DFT results

HSE06 run on CsNaGe2F6 (Pm) finished: average of the 9 shortest interatomic distances from the Na site = 2.946 Å
r2SCAN+D3(BJ)-ATM run on Fr5CuO2Te (P4/mmm) finished: theoretical Eg^dir = 0.554 eV
PET-OMat-S (machine-learned potential) run on HgZnCdSe3 (Cc), uniaxially strained by +1% along [010] finished: minimum optical phonon frequency ω_min at the Γ point (imaginary modes negative) = 28.06 1/cm
MACE-MPA-0 (machine-learned potential) run on Ta5Mo3 (P4/mmm) finished: V/N = 17.2 Å^3/atom
LDA (VWN) run on AsSCl (P6_3mc) finished: hole effective mass (harmonic mean over directions) = 0.959 m_0
PBEsol run on ScNiZn4 (P-6m2) finished: ρλ figure of merit for basal-plane transport = 15.97 10⁻¹⁶ Ω m², ρ0 × λ (∥ c) = 10.52 10⁻¹⁶ Ω m², ν_VRH = 0.280, polycrystalline longitudinal sound velocity = 5.273 km/s, transverse acoustic velocity vT in polycrystalline form = 2.916 km/s, Debye temperature derived from elastic moduli = 396.1 K
r2SCAN run on Ti4IrZn3 (P4/mmm), constrained to the Sc4IrZn3 lattice finished: mean density of states in a window of roughly ±0.2 eV centred on EF = 0.895 states/eV per atom
HSE12s run on NbRuCo2 (P4/mmm), on the lattice of VRuCo2 (remark: doubtful; without LO-TO splitting) finished: ω_max(Γ) = 414 1/cm